DFT results

ordered Sb2Te2.5S0.5, ultrathin sheet / PET-OMAD-S (machine-learned potential) / mixing energy relative to isostructural Sb2Te3 and Sb2S3 sheets 14.11 meV per atom
Sb2TeS2, ultrathin sheet / LDA / mixing energy relative to isostructural Sb2Te3 and Sb2S3 sheets 38.82 meV per atom